Simulation summary

gas-phase OH⁺ formation via e⁻ + SiH2(OH) → SiH2 + OH⁺ + 2e⁻ by ωB97M-V//ωB97X-D3(BJ) (remark: not checked against measurements) => thermodynamic threshold (T = 0 K) 17.10 eV